Compound	Space group	Theory	Result
KTcBr5	P-1	r2SCAN+rVV10	electron density-of-states effective mass 3.3 m0; conduction-band effective DOS at 300 K 1.5e+20 cm⁻³; energy offset of the next same-spin conduction band 0.03 eV; mh* 2.9 m0; density of states effective mass of holes 3.9 m0; valence band effective density of states Nv at 300 K 1.9e+20 cm⁻³
C14H8CuN8	Cc	r2SCAN+rVV10	electron density-of-states effective mass 15 m0; conduction-band effective DOS at 300 K 1.5e+21 cm⁻³; energy offset of the next same-spin conduction band 0.00 eV; energy of the opposite-spin conduction band minimum above the CBM 0.95 eV; mh* 7.9 m0; density of states effective mass of holes 5.2 m0
trigonal TbErCu2O4	P-3m1	r2SCAN	electron density-of-states effective mass 1.9 m0; conduction-band effective DOS at 300 K 6.4e+19 cm⁻³; energy separation between the two lowest conduction bands 0.51 eV; mh* 3.4 m0; density of states effective mass of holes 14 m0; valence band effective density of states Nv at 300 K 1.2e+21 cm⁻³
monoclinic Sr2InMoO6	P2_1/c	r2SCAN+U	electron density-of-states effective mass 2.3 m0; conduction-band effective DOS at 300 K 8.5e+19 cm⁻³; energy offset of the next same-spin conduction band 0.00 eV; energy of the opposite-spin conduction band minimum above the CBM 0.58 eV; mh* 4.5 m0; density of states effective mass of holes 3.9 m0
trigonal SrMg2Sb2	P-3m1	r2SCAN+rVV10	electron density-of-states effective mass 1.2 m0; conduction-band effective DOS at 300 K 3.1e+19 cm⁻³; energy separation between the two lowest conduction bands 1.14 eV; mh* 0.49 m0; density of states effective mass of holes 1.0 m0; valence band effective density of states Nv at 300 K 2.7e+19 cm⁻³
orthorhombic SrCuScTe2Se	Cmcm	r2SCAN+rVV10	electron density-of-states effective mass 0.61 m0; conduction-band effective DOS at 300 K 1.2e+19 cm⁻³; energy separation between the two lowest conduction bands 0.27 eV; mh* 0.42 m0; density of states effective mass of holes 0.52 m0; valence band effective density of states Nv at 300 K 9.3e+18 cm⁻³
rhombohedral NaSmTe2	R-3m	r2SCAN+rVV10	electron density-of-states effective mass 1.2 m0; conduction-band effective DOS at 300 K 3.2e+19 cm⁻³; energy separation between the two lowest conduction bands 2.12 eV; mh* 0.57 m0; density of states effective mass of holes 1.1 m0; valence band effective density of states Nv at 300 K 2.9e+19 cm⁻³
rhombohedral Cd4MnS5	R3m	r2SCAN+rVV10	electron density-of-states effective mass 0.20 m0; conduction-band effective DOS at 300 K 2.2e+18 cm⁻³; energy offset of the next same-spin conduction band 0.92 eV; mh* 1.9 m0; density of states effective mass of holes 3.2 m0; valence band effective density of states Nv at 300 K 1.4e+20 cm⁻³
tetragonal Ag4MgF6	P4/mnc	r2SCAN	electron density-of-states effective mass 0.47 m0; conduction-band effective DOS at 300 K 8.1e+18 cm⁻³; energy separation between the two lowest conduction bands 2.84 eV; mh* 5.4 m0; density of states effective mass of holes 7.4 m0; valence band effective density of states Nv at 300 K 5e+20 cm⁻³
tetragonal Bi2Cu2ZrO4S2	I4/mmm	r2SCAN	electron density-of-states effective mass 0.31 m0; conduction-band effective DOS at 300 K 4.3e+18 cm⁻³; energy separation between the two lowest conduction bands 0.85 eV; mh* 1.0 m0; density of states effective mass of holes 3.1 m0; valence band effective density of states Nv at 300 K 1.4e+20 cm⁻³
tetragonal Cs2SbI5	I4mm	r2SCAN+rVV10	electron density-of-states effective mass 1.7 m0; conduction-band effective DOS at 300 K 5.6e+19 cm⁻³; energy separation between the two lowest conduction bands 0.66 eV; mh* 1.7 m0; density of states effective mass of holes 4.2 m0; valence band effective density of states Nv at 300 K 2.2e+20 cm⁻³
monoclinic C9H5AsS2	P2_1/c	r2SCAN+rVV10	electron density-of-states effective mass 5.1 m0; conduction-band effective DOS at 300 K 2.9e+20 cm⁻³; energy separation between the two lowest conduction bands 0.00 eV; mh* 3.4 m0; density of states effective mass of holes 4.6 m0; valence band effective density of states Nv at 300 K 2.5e+20 cm⁻³
rhombohedral ordered Mg0.5Hg0.5Br	R-3m	r2SCAN+rVV10	electron density-of-states effective mass 1.2 m0; conduction-band effective DOS at 300 K 3.4e+19 cm⁻³; energy separation between the two lowest conduction bands 1.47 eV; mh* 0.86 m0; density of states effective mass of holes 2.9 m0; valence band effective density of states Nv at 300 K 1.2e+20 cm⁻³
monoclinic Rb2Sr2UO6	C2/m	r2SCAN	electron density-of-states effective mass 41 m0; conduction-band effective DOS at 300 K 6.5e+21 cm⁻³; energy separation between the two lowest conduction bands 0.72 eV; mh* 6.4 m0; density of states effective mass of holes 8.8 m0; valence band effective density of states Nv at 300 K 6.5e+20 cm⁻³
Bi2NiInO6	Pc	r2SCAN+U	electron density-of-states effective mass 3.7 m0; conduction-band effective DOS at 300 K 1.8e+20 cm⁻³; energy offset of the next same-spin conduction band 2.58 eV; mh* 5.1 m0; density of states effective mass of holes 7.7 m0; valence band effective density of states Nv at 300 K 5.4e+20 cm⁻³
MgCdTe2	I-42d	r2SCAN+rVV10	electron density-of-states effective mass 0.16 m0; conduction-band effective DOS at 300 K 1.6e+18 cm⁻³; energy separation between the two lowest conduction bands 0.81 eV; mh* 0.77 m0; density of states effective mass of holes 2.2 m0; valence band effective density of states Nv at 300 K 7.9e+19 cm⁻³
tetragonal Li2RaP2	I4/mmm	r2SCAN	electron density-of-states effective mass 1.4 m0; conduction-band effective DOS at 300 K 4e+19 cm⁻³; energy separation between the two lowest conduction bands 0.24 eV; mh* 0.65 m0; density of states effective mass of holes 2.1 m0; valence band effective density of states Nv at 300 K 7.6e+19 cm⁻³
tetragonal Cs2CuCdCl6	I4/mmm	r2SCAN+rVV10	electron density-of-states effective mass 7.0 m0; conduction-band effective DOS at 300 K 4.6e+20 cm⁻³; energy offset of the next same-spin conduction band 2.46 eV; mh* 1.1 m0; density of states effective mass of holes 1.3 m0; valence band effective density of states Nv at 300 K 3.9e+19 cm⁻³
triclinic C2H18N8O8P2	P-1	r2SCAN+rVV10	electron density-of-states effective mass 0.81 m0; conduction-band effective DOS at 300 K 1.8e+19 cm⁻³; energy separation between the two lowest conduction bands 0.31 eV; mh* 3.4 m0; density of states effective mass of holes 4.5 m0; valence band effective density of states Nv at 300 K 2.4e+20 cm⁻³
monoclinic TlInGa2I4	P2/m	r2SCAN+rVV10	electron density-of-states effective mass 0.50 m0; conduction-band effective DOS at 300 K 8.9e+18 cm⁻³; energy separation between the two lowest conduction bands 0.00 eV; mh* 0.27 m0; density of states effective mass of holes 0.30 m0; valence band effective density of states Nv at 300 K 4.1e+18 cm⁻³
triclinic C13H12ClNO3S	P-1	r2SCAN+rVV10	electron density-of-states effective mass 12 m0; conduction-band effective DOS at 300 K 1e+21 cm⁻³; energy separation between the two lowest conduction bands 0.01 eV; mh* 10 m0; density of states effective mass of holes 8.2 m0; valence band effective density of states Nv at 300 K 5.8e+20 cm⁻³
triclinic LaPdF6	P-1	r2SCAN	electron density-of-states effective mass 10 m0; conduction-band effective DOS at 300 K 8.3e+20 cm⁻³; energy offset of the next same-spin conduction band 0.00 eV; mh* 23 m0; density of states effective mass of holes 15 m0; valence band effective density of states Nv at 300 K 1.5e+21 cm⁻³
triclinic K2B10O14(OH)4·H2O	P-1	r2SCAN	electron density-of-states effective mass 0.58 m0; conduction-band effective DOS at 300 K 1.1e+19 cm⁻³; energy separation between the two lowest conduction bands 0.77 eV; mh* 12 m0; density of states effective mass of holes 9.1 m0; valence band effective density of states Nv at 300 K 6.9e+20 cm⁻³
monoclinic CsK2In3Cl6	C2/m	r2SCAN+rVV10	electron density-of-states effective mass 0.61 m0; conduction-band effective DOS at 300 K 1.2e+19 cm⁻³; energy separation between the two lowest conduction bands 0.50 eV; mh* 2.6 m0; density of states effective mass of holes 3.6 m0; valence band effective density of states Nv at 300 K 1.7e+20 cm⁻³
Eu2GeRuO8	P1	r2SCAN	electron density-of-states effective mass 19 m0; conduction-band effective DOS at 300 K 2.1e+21 cm⁻³; energy offset of the next same-spin conduction band 0.01 eV; energy of the opposite-spin conduction band minimum above the CBM 0.69 eV; mh* 5.8 m0; density of states effective mass of holes 6.6 m0
monoclinic Bi2MnSe4	C2/m	r2SCAN+rVV10	electron density-of-states effective mass 0.23 m0; conduction-band effective DOS at 300 K 2.8e+18 cm⁻³; energy offset of the next same-spin conduction band 0.45 eV; mh* 0.70 m0; density of states effective mass of holes 2.8 m0; valence band effective density of states Nv at 300 K 1.1e+20 cm⁻³
orthorhombic Cs2PdICl3	Amm2	r2SCAN+rVV10	electron density-of-states effective mass 1.9 m0; conduction-band effective DOS at 300 K 6.8e+19 cm⁻³; energy separation between the two lowest conduction bands 3.36 eV; mh* 3.6 m0; density of states effective mass of holes 5.3 m0; valence band effective density of states Nv at 300 K 3.1e+20 cm⁻³
Rb2SeS3	C2/c	r2SCAN+rVV10	electron density-of-states effective mass 4.1 m0; conduction-band effective DOS at 300 K 2.1e+20 cm⁻³; energy separation between the two lowest conduction bands 0.75 eV; mh* 2.6 m0; density of states effective mass of holes 4.4 m0; valence band effective density of states Nv at 300 K 2.3e+20 cm⁻³
monoclinic Zr2(PO4)2(SO4)	Pc	r2SCAN	electron density-of-states effective mass 11 m0; conduction-band effective DOS at 300 K 9.6e+20 cm⁻³; energy separation between the two lowest conduction bands 0.00 eV; mh* 18 m0; density of states effective mass of holes 7.8 m0; valence band effective density of states Nv at 300 K 5.5e+20 cm⁻³
monoclinic C5H6N4O3	P2_1/c	r2SCAN+rVV10	electron density-of-states effective mass 5.8 m0; conduction-band effective DOS at 300 K 3.5e+20 cm⁻³; energy separation between the two lowest conduction bands 0.00 eV; mh* 5.2 m0; density of states effective mass of holes 15 m0; valence band effective density of states Nv at 300 K 1.4e+21 cm⁻³
trigonal PbFePuO6	P-31c	r2SCAN+U	electron density-of-states effective mass 5.2 m0; conduction-band effective DOS at 300 K 3e+20 cm⁻³; energy offset of the next same-spin conduction band 0.00 eV; mh* 2.9 m0; density of states effective mass of holes 5.0 m0; valence band effective density of states Nv at 300 K 2.8e+20 cm⁻³
CsCmW2O8	C2/c	r2SCAN	electron density-of-states effective mass 5.9 m0; conduction-band effective DOS at 300 K 3.6e+20 cm⁻³; energy offset of the next same-spin conduction band 0.07 eV; mh* 16 m0; density of states effective mass of holes 18 m0; valence band effective density of states Nv at 300 K 1.9e+21 cm⁻³